Simulation summary

Compound & Space group & System & Theory & Remark & Result \\
\hline
monoclinic HfO2 & P21/c & Sr on Hf's site next to W on Hf's site, charge -2, spin 1, about C1 symmetry, nucleus: Sr with 7 O at 2.27 to 2.47 Å, part of the defect, 3.34 Å from the atom with the most spin & HSE06 hybrid DFT & - & CQ(⁸⁷Sr) 49.6 MHz; electric field gradient asymmetry parameter 0.21; net spin within the atom's Voronoi cell 0.001 electrons; s contribution to the site's PAW-sphere spin magnetisation 0.001 electrons \\
β-Ga2O3 & C2/m & Sr on Ga's site, charge +2, spin 3/2, on the Ga site with 6 O at a mean 2.00 Å, about Cs symmetry, nucleus: Sr with 7 O at 2.33 to 2.76 Å, part of the defect, 2.38 Å from the atom with the most spin & PBEsol on HSE06 geometries & a lower, rearranged state exists; a state with opposed spins is lower; the ground state is unsure & CQ(⁸⁷Sr) -37.6 MHz; net spin within the atom's Voronoi cell 0.019 electrons \\
tetragonal strontium titanate & I4/mcm & interstitial H atom next to Mg at the Ti position (H_i–Mg_Ti), charge 0, spin 1/2, about C1 symmetry, nucleus: Sr with 12 O at 2.61 to 2.92 Å, 2.81 Å from the atom with the most spin & HSE06 hybrid DFT & this charge is never the stable one; some of the distortion may be the host's own & CQ(⁸⁷Sr) 15.4 MHz; electric field gradient asymmetry parameter 0.42; net spin within the atom's Voronoi cell -0.002 electrons; s contribution to the site's PAW-sphere spin magnetisation -0.002 electrons; integrated d spin density inside the atomic PAW sphere -0.002 electrons \\
HfZrO4 (HZO) & Pc & Sr at the Hf position next to Sr at the Hf position (Sr_Hf–Sr_Hf), polar orthorhombic phase, Hf and Zr in alternate (001) planes, charge -1, spin 1/2, about C1 symmetry, nucleus: Sr with 8 O at 2.22 to 2.70 Å, part of the defect, 2.28 Å from the atom with the most spin & HSE06 hybrid DFT & this charge is never the stable one; the sign means little, as η is near 1 & CQ(⁸⁷Sr) 50.8 MHz; electric field gradient asymmetry parameter 0.95 \\